Simulation summary

crystal	space group	case	functional	shortest N-Ir distance [Å]
iridium	Fm-3m, cubic	Ti-N pair (Ti on Ir's site and interstitial N), 108-atom host supercell, defects separated by 1.87 Å, no host atom adjacent to both, 3 iridium atoms next to the nitrogen	r2SCAN	1.90